{"formula": "ScRu4Sn3", "sg": "I4/mmm", "case": "(100) facet, 6.7 Å thick", "xc": "PBEsol", "density of states N(E) averaged over approximately E_F ± 0.2 eV [states/eV per atom]": 0.985}